DFT results

Sr2RuNbO6 (P4/mmm) by PBE (remark: doubtful) => spin polarisation in the vicinity of the Fermi level -44.55 %
ScSi2NbO8 (I-4m2) by PBE => electron band mass 2.02 m₀